We ran HSEsol on spinel Er2CdS4 and found that its lattice constant a is 11.053 Å. Experimentally, it has a = 11.135 Å (spinel).